| Crystal | Symmetry | System | Method | Remark | Result |
|---|---|---|---|---|---|
| Ga4NPAs2 | Amm2 | neutral As vacancy, 32-atom cell | DFT-PBEsol | - | electronic density of states near the Fermi level (within about 0.4 eV) 0.183 states/eV per atom |
| monoclinic WP2 | - | Ag-for-W substitution, dopant: Ag, 10% | DFT-PBEsol | - | electronic density of states near the Fermi level (within about 0.4 eV) 0.360 states/eV per atom |
| CoZn11Ti12N4 | R-3m, No. 166 | - | DFT-r2SCAN | - | electronic density of states near the Fermi level (within about 0.4 eV) 0.691 states/eV per atom |
| AlV2C MAX phase | - | Cu-for-vanadium substitution, on 1 of 16 sublattice sites | DFT-r2SCAN | - | electronic density of states near the Fermi level (within about 0.4 eV) 0.530 states/eV per atom |
| CuRu6Ta5 | Immm, No. 71 | - | DFT-HSE06 | - | electronic density of states near the Fermi level (within about 0.4 eV) 0.500 states/eV per atom |
| In3AuZr4 | P4/mmm, No. 123 | neutral Au antisite on the In site (site 1 of 2), 32 atoms per supercell | DFT-r2SCAN | - | electronic density of states near the Fermi level (within about 0.4 eV) 0.677 states/eV per atom |
| BiInMg | Pnma, No. 62 | neutral In antisite on the Bi site, 24 atoms per supercell | optB88-vdW | - | electronic density of states near the Fermi level (within about 0.4 eV) 0.346 states/eV per atom |
| Y6Ge2As3Se | P-1, No. 2 | neutral Se antisite on the Ge site, 36 atoms per supercell | DFT-PBEsol | - | electronic density of states near the Fermi level (within about 0.4 eV) 0.288 states/eV per atom |
| Cr4TaTi | F-43m, No. 216 | neutral missing Cr atom, 24 atoms per supercell | DFT-r2SCAN | - | electronic density of states near the Fermi level (within about 0.4 eV) 0.767 states/eV per atom |
| HfMn2O3 | P-62c | - | DFT (LDA) | - | electronic density of states near the Fermi level (within about 0.4 eV) 0.536 states/eV per atom; degree of spin polarisation around EF 5.67 %; maximum site-projected spin moment 3.564 μ_B |
| ordered Hf0.75Zr0.25Ru | Pmmm, No. 47 | neutral missing Ru atom (next to 6 Hf and 2 Zr), 32 atoms per supercell | DFT-PBEsol | - | electronic density of states near the Fermi level (within about 0.4 eV) 0.326 states/eV per atom |
| AlCo5MoTa | Amm2, No. 38 | - | DFT-HSE06 | doubtful: the cells may be in different spin or electronic states, so their differences needn't come from the stated change | electronic density of states near the Fermi level (within about 0.4 eV) 0.532 states/eV per atom |
| PdPt14W | P4/mmm, No. 123 | Ni-for-Pt substitution (site 1 of 5), on 1 of 28 sublattice sites | DFT-r2SCAN | doubtful | electronic density of states near the Fermi level (within about 0.4 eV) 1.108 states/eV per atom; total spin moment ms of the cell 1.921 μ_B; maximum site-projected spin moment 1.171 μ_B |
| Sn2Ir | Fm-3m, No. 225 | Pt-for-Sn substitution, on 1 of 16 sublattice sites | optB88-vdW | - | electronic density of states near the Fermi level (within about 0.4 eV) 0.455 states/eV per atom |
| Al8RhY2 | P4/mmm, No. 123 | neutral He interstitial, 33 atoms per supercell | SCAN+rVV10 | - | electronic density of states near the Fermi level (within about 0.4 eV) 0.272 states/eV per atom |
| MgAg5Ga6 | C2/m | neutral Ga vacancy (site 2 of 2), 36-atom cell | r2SCAN+SOC | - | electronic density of states near the Fermi level (within about 0.4 eV) 0.307 states/eV per atom |
| Zn9Ti2La | C2/m, No. 12 | neutral missing Zn atom (6-fold site), 36 atoms per supercell | DFT-PBEsol | - | electronic density of states near the Fermi level (within about 0.4 eV) 0.617 states/eV per atom; degree of spin polarisation around EF -10.18 %; total spin moment ms of the cell 6.472 μ_B; maximum site-projected spin moment 0.803 μ_B |
| RhRuBaP2 | I-4m2, No. 119 | neutral B interstitial, 25 atoms per supercell | SOGGA | - | electronic density of states near the Fermi level (within about 0.4 eV) 0.338 states/eV per atom |
| TiScN | Pnma, No. 62 | neutral Sc antisite on the Ti site, 24 atoms per supercell | DFT-r2SCAN | - | electronic density of states near the Fermi level (within about 0.4 eV) 0.721 states/eV per atom |
| Nb3TaHf3C7 | Cm, No. 8 | - | rev-vdW-DF2 | - | electronic density of states near the Fermi level (within about 0.4 eV) 0.281 states/eV per atom |
| In2SnGeTe4 | P2/m | Sb substituting for Ge, 1 in 4 | DFT-r2SCAN | - | electronic density of states near the Fermi level (within about 0.4 eV) 0.382 states/eV per atom |
| TiNb5Al2C4 | P3m1 | - | r2SCAN+D3(BJ) | - | electronic density of states near the Fermi level (within about 0.4 eV) 0.297 states/eV per atom |
| CoFe3 | I4/mmm, No. 139 | neutral missing Co atom, 32 atoms per supercell | DFT-PBEsol | - | electronic density of states near the Fermi level (within about 0.4 eV) 0.846 states/eV per atom; degree of spin polarisation around EF 9.54 %; total spin moment ms of the cell 69.4 μ_B; maximum site-projected spin moment 2.587 μ_B |
| ScPt2Zn3 | P6/mmm | Ta substituting for Sc, 1 in 6 | DFT-HSE06 | - | electronic density of states near the Fermi level (within about 0.4 eV) 0.377 states/eV per atom |